First-principles data

| compound | system | method | remark | energy of molecular adsorption, with negative values meaning bound [eV] |
|---|---|---|---|---|
| dried a-SiO₂ substrate with strained Si exposed at the surface and free OH at 1.4 groups/nm² | MoCl5 adsorbed on a full inhibitor layer of (dimethylamino)trimethylsilane (bound by SiMe3(NMe2) → SiC3H9* + C2H6N*; 0.7 per nm²), surface cell area 1.45 nm² | HSE06-D3(BJ)//r2SCAN+rVV10 | not checked against measurements; one patch of a glass that a learned potential made; the slab has a lower form | -0.99 |